| Formula | Theory | Remark | log10 of an upper bound on the high-pressure rate constant in s⁻¹ at 200 °C | log10 of an upper bound on the high-pressure rate constant in s⁻¹ at 300 °C | log10 of an upper bound on the high-pressure rate constant in s⁻¹ at 400 °C |
|---|---|---|---|---|---|
| gas-phase reaction Ir(MeCp)(C2H4)2 → Ir(MeCp)(C2H4) + C2H4 | a collision-limit estimate on ωB97M-V//PBE0-D3(BJ) | not checked against measurements | -2.8 | 0.9 | 3.6 |
| gas-phase reaction NiCp(allyl) → Ni(allyl) + Cp | a collision-limit estimate on ωB97M-V//PBE0-D3(BJ) | not checked against measurements; unsure, as CCSD(T) disagrees | -20.0 | -13.0 | -8.0 |